Al(Me-amd)I adsorbed on Al-terminated Ni2Al3(10-11), Me-amd: N,N'-dimethylacetamidinate by r2SCAN+rVV10//rev-vdW-DF2 (remark: the same calculation in rev-vdW-DF2 missed its lab check) -> formation energy (against Al(s), CH4(g), NH3(g), HI(g) and H2(g)) 0.38 eV
(0001) slab in vacuum with 7 cation layers cleaved from bulk wurtzite ZnO (space group P6_3mc), 2×2 cell, 2 pairs of OH⁻ (+ face) and H⁺ (− face), 1 Zn → Be per 36 Å² cell, dopants in the outermost cation plane at the + face by r2SCAN+rVV10 (remark: not checked against measurements) -> mean change on doping in the bond vectors of cation layer 7 (counted from the polarization's positive face) 0.00 Å